According to DFT-r2SCAN, an O atom (bonded to 2 In and 1 Ga at 1.83 to 2.21 Å) in InGaZnO₄ (amorphous) (no defects, quench #8) (remark: such values missed their lab check; a learned potential made the glass) has a ¹⁷O quadrupole coupling constant (C_Q) of -5.01 MHz and a quadrupole asymmetry parameter η of 0.69.